Simulation summary

## InGaZnO4 (amorphous, quench rate = 3 K/ps), O atom (bonded to 3 In and 1 Ga; to 3 In without the defect; 3.46 Å from the defect) at an O vacancy (charge 0; the missing O was bonded to 1 In, 1 Ga and 2 Zn; nearest metals In at 1.5 Å, Ga at 1.8 Å, Zn at 2.2 Å, Zn at 2.7 Å and Ga at 3.5 Å)
HSE06 on r2SCAN geometries results
remark: such values missed their lab check; a learned potential made the glass; includes a lasting rearrangement of the glass
C_Q(¹⁷O): 1.73 MHz